First-principles data

r²SCAN on HSE06 geometries predicts that the (C_{N} + V_{N}) complex in c-boron nitride (charge +1, spin 1/2, about Cs symmetry, nucleus: B with 3 N at 1.57 Å and 1 C at 1.62 Å, 5.28 Å from the atom with the most spin) has a nuclear quadrupole coupling constant of ¹¹B of -0.85 MHz and a spin density integrated over the atom's Voronoi cell of 0.017 electrons.